Calculated properties

transition-state theory on HSE06-D3(BJ)//r²SCAN+rVV10 gives the reaction O-H* + Hf(MeCp)2Me(OMe) → O-Hf(MeCp)2(OMe)* + CH4 (Hf(MeCp)2Me(OMe) = methoxo(methyl)bis(methylcyclopentadienyl)hafnium) at a full inhibitor layer of ethanol (bound by EtOH + OH* → C2H5O* + H2O; 5.9 per nm²), less one molecule per cell, on amorphous HfO2 with 6.7 OH per nm² (1.19 nm² cell, gas at 10 Pa) (remark: not checked against measurements; a spectator ligand has slipped on or left its metal; one patch of a glass that a learned potential made; with estimated vibrations) a lg(r_net / s⁻¹) per site, competing pathways excluded, T = 150 °C of -22.5, a lg(r_net / s⁻¹) per site, competing pathways excluded, T = 250 °C of -19.1 and a lg(r_net / s⁻¹) per site, competing pathways excluded, T = 350 °C of -16.8.

optB88-vdW//r²SCAN+rVV10 gives the reaction HfCl4 → HfCl3* + Cl* at a full inhibitor layer of acetone (bound by acetone → C3H5O* + ½ H2; 4.4 per nm²), less one molecule per cell, on Ru(0001) (clean surface) (1.57 nm² cell) (remark: not checked against measurements; from a constrained structure, not a true saddle; the inhibitors move aside, over an unknown barrier) a ΔE_TS (vs. separated reactants) of -1.25 eV and a ΔE‡ shift of the TS level by the inhibitor (inhibited − uninhibited, best site on each) of 1.00 eV.

transition-state theory on r²SCAN+rVV10 gives the reaction C4H9S* + H2O → BuSH + OH* at a full inhibitor layer of butanethiol (bound by BuSH + OH* → C4H9S* + H2O; 3.8 per nm²) on disordered RuO2/Ru(0001) with 3.8 OH nm⁻², a stand-in for ruthenium's native oxide (1.57 nm² cell, gas at 10 Pa) (remark: this method missed its lab check on layers' densities and losses; a higher saddle may lie on the way; a structure isn't fully relaxed; one patch of a glass that a learned potential made) a base-10 logarithm of the reverse rate coefficient in s⁻¹ at 250 °C of 11.1 and a log10 of the reactive sticking coefficient at 250 °C of -13.2.

transition-state theory on ωB97M-V//r²SCAN+rVV10 gives tricarbonyl(trimethylenemethane)ruthenium adsorbed on a full inhibitor layer of (3-aminopropyl)triethoxysilane (bound by APTES + H* → SiC7H18NO2* + C2H6O; 0.7 per nm²) on methylated a-SiO2 slab modeling SiOCH, bearing 2.8 Si-CH3 groups and 1.4 OH groups per nm² (1.45 nm² cell, gas at 10 Pa) (remark: not checked against measurements; one patch of a glass that a learned potential made; the slab may have a lower form; with estimated vibrations) a log10(equilibrium coverage) of the molecularly adsorbed species at 250 °C, as a fraction of sites and with reactions neglected of -7.6.

transition-state theory on optB88-vdW//r²SCAN+rVV10 predicts that the reaction [C4H4N]* + Mo(CO)6 → [C4H4N]Mo(CO)5* + CO at a full inhibitor layer of pyrrole (bound by pyrrole → C4H4N* + ½ H2; 3.9 per nm²) on bare TiN(100) surface (1.78 nm² cell, gas at 10 Pa) (remark: not checked against measurements; an unconfirmed saddle; other bonds change too; with estimated vibrations) has a base-10 logarithm of the reverse rate coefficient in s⁻¹ at 250 °C of 9.1.

transition-state theory on r²SCAN+rVV10 gives the reaction Mo(cht)(CO)3 → C10H7MoO3* + H* (by C-H scission; Mo(cht)(CO)3 = tricarbonyl(cycloheptatriene)molybdenum) at a full inhibitor layer of aniline (bound by aniline → C6H6N* + ½ H2; 2.7 per nm²) on W(110) (clean surface) (1.48 nm² cell, gas at 10 Pa) (remark: not checked against measurements; from a constrained structure, not a true saddle; with estimated vibrations) a log10 of the forward prefactor in s⁻¹ at 250 °C, with the adsorbed state as the initial state of 9.4 and a log10(k/s⁻¹) from the adsorbed state at 250 °C of 0.1.

r²SCAN+rVV10 gives the reaction CoCp(CO)2 → Co(C5H5)(CO)* + CO* (CoCp(CO)2 = dicarbonyl(cyclopentadienyl)cobalt) at a full inhibitor layer of butanethiol (bound by BuSH → C4H9S* + ½ H2; 6.1 per nm²), less one molecule per cell, on Cu(111) (clean surface) (1.48 nm² cell) (remark: not checked against measurements) an E(adsorbed products) − E(separated reactants) of 0.89 eV.

rev-vdW-DF2//r²SCAN+rVV10 predicts that the reaction Ru(chd)(CO)3 → RuC9H8O3* (in which its C bonds to the surface's N; Ru(chd)(CO)3 = tricarbonyl(1,3-cyclohexadiene)ruthenium) on bare cubic-phase TaN(100) with a distortion (1.54 nm² cell) (remark: r2SCAN+rVV10 missed its lab check on barriers; a structure isn't fully relaxed; its electronic state is in doubt; the ideal slab's distortion is peculiar to this cell) has an E_a from the adsorbed state of 1.24 eV and a ΔE_TS (vs. separated reactants) of -1.49 eV.